{"compound": "bare NiSi(010), in the setting Pnma, whose b is the shortest axis", "system": "surface Ni atom (bonded to 6 Si, and to W of the adsorbate; 1.3 Å below the adsorbate-free surface's top heavy atom) beside intact adsorbed WCl5, coverage 0.89 per nm²", "method": "r²SCAN+rVV10", "remark": "the thin slab distorts; the surface is metastable, as it has a lower form; at best metastable, as a reacted form is lower", "d_min(Ni–Si) [Å]": 2.30, "longest Ni–Si bond length [Å]": 2.53, "Ni–W bond length to the adsorbate [Å]": 3.20}